Simulation summary

Compound & Symmetry & Case & Theory & Result \\
\hline
Nb$_2$WSi$_3$C$_6$ & P3m1, #156 & uniaxial [1$\bar{1}$00] strain of -2% & r2SCAN meta-GGA & average transverse strain 0.489 % \\
Cr$_3$B$_4$ & Immm, #71 & uniaxial [001] strain of -2.4% & r2SCAN meta-GGA & average DOS within approximately ±0.2 eV of the Fermi level 0.633 states/eV per atom; E(ε) − E(0) 8.768 meV per atom; longitudinal stress in uniaxial tension (+) or compression (−) -14.68 GPa \\